First-principles data

- LaNiPtGa2 in P4/nmm, No. 129: r2SCAN average QTAIM charge of La 1.55 e, average QTAIM charge of Ni -0.76 e, average QTAIM charge of Pt -0.92 e, average QTAIM charge of Ga 0.06 e
- SrAl4O7 in Pmn2_1, No. 31: r2SCAN average QTAIM charge of Sr 1.71 e, average QTAIM charge of Al 2.56 e, average QTAIM charge of O -1.71 e
- C5HN7 in P2_1/c, No. 14: r2SCAN+rVV10 average QTAIM charge of C 0.97 e, average QTAIM charge of H 0.56 e, average QTAIM charge of N -0.77 e
- Rb2H2Te in C2/c, No. 15: r2SCAN+rVV10 average QTAIM charge of Rb 0.77 e, average QTAIM charge of H -0.03 e, average QTAIM charge of Te -1.48 e
- Ti5SiSb3 in P6_3/mcm, No. 193: r2SCAN average QTAIM charge of Ti 1.11 e, average QTAIM charge of Si -1.25 e, average QTAIM charge of Sb -1.44 e
- Ni3Pt3Al2 in Pmmm, No. 47: r2SCAN average QTAIM charge of Ni -0.05 e, average QTAIM charge of Pt -1.36 e, average QTAIM charge of Al 2.11 e
- LiB15 in Imma, No. 74: r2SCAN average QTAIM charge of Li 0.91 e, average QTAIM charge of B -0.06 e
- Li3CeTe3 in R-3: r2SCAN+rVV10 average QTAIM charge of Li 0.88 e, average QTAIM charge of Ce 1.71 e, average QTAIM charge of Te -1.45 e
- VMn2Si6 in C222: r2SCAN average QTAIM charge of V 0.82 e, average QTAIM charge of Mn 0.15 e, average QTAIM charge of Si -0.19 e
- Tl3Ca2US6 in C2/m, No. 12: r2SCAN+rVV10 average QTAIM charge of Tl 0.61 e, average QTAIM charge of Ca 1.51 e, average QTAIM charge of U 2.16 e, average QTAIM charge of S -1.17 e
- Y2MgAl2 in Cmmm, No. 65: r2SCAN average QTAIM charge of Y 1.31 e, average QTAIM charge of Mg 0.03 e, average QTAIM charge of Al -1.33 e
- Pd2Al in Pnma: r2SCAN average QTAIM charge of Pd -0.95 e, average QTAIM charge of Al 1.91 e
- Pd2AgGa6 in C2/m, No. 12: r2SCAN average QTAIM charge of Pd -0.52 e, average QTAIM charge of Ag -0.18 e, average QTAIM charge of Ga 0.20 e
- C15H16O2S2 in P-1: r2SCAN+rVV10 average QTAIM charge of C 0.09 e, average QTAIM charge of H 0.05 e, average QTAIM charge of O -1.16 e, average QTAIM charge of S 0.09 e
- Co3(N2H4)2(N3)6 in P2_1/c, No. 14: r2SCAN average QTAIM charge of Co 1.35 e, average QTAIM charge of N -0.34 e, average QTAIM charge of H 0.44 e
- Sr3Au9Sn2 in Immm, No. 71: r2SCAN average QTAIM charge of Sr 1.47 e, average QTAIM charge of Au -0.60 e, average QTAIM charge of Sn 0.49 e
- Zr2Ni2Ge in C2/c: r2SCAN average QTAIM charge of Zr 1.46 e, average QTAIM charge of Ni -1.04 e, average QTAIM charge of Ge -0.84 e
- Y2RhIr in Fm-3m, No. 225: r2SCAN average QTAIM charge of Y 1.65 e, average QTAIM charge of Rh -1.35 e, average QTAIM charge of Ir -1.96 e
- C14H6K2O18Tb2 in P-1: r2SCAN+rVV10 average QTAIM charge of K 0.90 e, average QTAIM charge of Tb 2.32 e, average QTAIM charge of H 0.46 e, average QTAIM charge of C 0.99 e, average QTAIM charge of O -1.28 e
- Ti4Mn3Co in P4/mmm, No. 123: r2SCAN average QTAIM charge of Ti 1.17 e, average QTAIM charge of Mn -1.12 e, average QTAIM charge of Co -1.31 e
- C9H12CuN4O4 in P-1: r2SCAN+rVV10 average QTAIM charge of Cu 1.19 e, average QTAIM charge of C 0.53 e, average QTAIM charge of O -1.26 e, average QTAIM charge of N -1.05 e, average QTAIM charge of H 0.27 e
- Sc2MnCo3 in P6_3/mmc, No. 194: r2SCAN average QTAIM charge of Sc 1.45 e, average QTAIM charge of Mn -0.28 e, average QTAIM charge of Co -0.87 e
- Y12Co5Ag in Immm, No. 71: r2SCAN average QTAIM charge of Co -2.04 e, average QTAIM charge of Ag -2.23 e
- CrNpOSe2 in C2/m, No. 12: r2SCAN average QTAIM charge of Cr 1.32 e, average QTAIM charge of Np 2.01 e, average QTAIM charge of O -1.32 e, average QTAIM charge of Se -1.00 e
- La2MgTiO6 in R-3, No. 148: r2SCAN average QTAIM charge of La 2.14 e, average QTAIM charge of Mg 1.75 e, average QTAIM charge of Ti 2.32 e, average QTAIM charge of O -1.39 e
- SnTe in P6_3/mmc, No. 194: r2SCAN+rVV10 average QTAIM charge of Sn 0.68 e, average QTAIM charge of Te -0.68 e
- YHfRh in Pnma, No. 62: r2SCAN average QTAIM charge of Y 1.53 e, average QTAIM charge of Hf 1.13 e, average QTAIM charge of Rh -2.66 e
- Sr2Pt7GaP3 in I-4m2: r2SCAN average QTAIM charge of Sr 1.41 e, average QTAIM charge of Pt -0.47 e, average QTAIM charge of Ga 0.96 e, average QTAIM charge of P -0.16 e
- C10H14CoN2O10P2 in P2_1/c, No. 14: r2SCAN+rVV10 average QTAIM charge of N -0.74 e, average QTAIM charge of H 0.35 e, average QTAIM charge of Co 1.44 e, average QTAIM charge of C 0.06 e, average QTAIM charge of P 3.73 e, average QTAIM charge of O -1.30 e
- C14H10N2O4S in P-1: r2SCAN+rVV10 average QTAIM charge of C 0.05 e, average QTAIM charge of H 0.11 e, average QTAIM charge of O -0.94 e, average QTAIM charge of N -0.54 e, average QTAIM charge of S 3.09 e
- Cu3Ag in C2/m, No. 12: r2SCAN average QTAIM charge of Cu 0.03 e, average QTAIM charge of Ag -0.10 e
- Ba2BiScO6 in Fm-3m: r2SCAN average QTAIM charge of Ba 1.59 e, average QTAIM charge of Bi 2.61 e, average QTAIM charge of Sc 2.10 e, average QTAIM charge of O -1.32 e